Calculated properties

| Compound | Symmetry | Case | Method | Remark | Result |
|---|---|---|---|---|---|
| calcium palladium silicide CaPd2Si2 | I4/mmm | (1 0 0) surface, 6.2 Å film | r2SCAN | doubtful | density of electronic states g(E) within roughly 0.2 eV on either side of the Fermi level 0.551 states/eV per atom |
| tantalum tungsten sulfide TaWS4 | Pmma | two-dimensional crystal, 2 layers | PBE+D3(BJ) | - | density of electronic states g(E) within roughly 0.2 eV on either side of the Fermi level 0.424 states/eV per atom |
| iron chloride FeCl2 | R-3m | two-dimensional crystal, 3 layers | PBEsol | - | density of electronic states g(E) within roughly 0.2 eV on either side of the Fermi level 0.854 states/eV per atom; spin polarization near EF -100 %; highest spin magnetic moment among all atomic sites 3.403 Bohr magnetons |
| Co-Ag compound CoAg | R-3m | (11-20) surface, 6.8 Å film | WC | - | density of electronic states g(E) within roughly 0.2 eV on either side of the Fermi level 1.129 states/eV per atom; spin polarization near EF -68.24 %; highest spin magnetic moment among all atomic sites 1.924 Bohr magnetons |
| B2 TiRu | Pm-3m | (1 1 0) surface, 13.1 Å film | PBE | - | density of electronic states g(E) within roughly 0.2 eV on either side of the Fermi level 0.638 states/eV per atom |
| dhcp Al | - | (10-10) surface, 4.9 Å film | LDA | doubtful | density of electronic states g(E) within roughly 0.2 eV on either side of the Fermi level 0.439 states/eV per atom |
| hcp Ru | - | (10-10) surface, 7.0 Å film | LDA | - | density of electronic states g(E) within roughly 0.2 eV on either side of the Fermi level 1.378 states/eV per atom |
| Mg | Fm-3m | - | PBE | - | density of electronic states g(E) within roughly 0.2 eV on either side of the Fermi level 0.469 states/eV per atom; mean carrier speed at the Fermi energy 11.46 10⁵ m/s |